Calculated properties

HSE06 ΔSCF on r2SCAN geometries run on a-InGaZnO4 at a low density of 5.53 g/cm³, Zn atom (neighbours O at 2.04, 2.12, 2.24 and 2.25 Å; H at 1.64 Å; nearest metal Ga at 2.92 Å; 1.64 Å from the defect) at interstitial H (charge -1; as H on metal; nearest metals Zn at 1.6 Å, Ga at 2.0 Å, Zn at 3.0 Å, Zn at 3.1 Å and In at 3.2 Å) (remark: not checked against measurements; a learned potential made the glass; usually not the lowest form at this charge; without the cell's charged background, about 0.2 eV higher per unit of positive charge) finished: XPS chemical shift ΔEb of the Zn 2p level relative to its mean in the defect-free film = 0.05 eV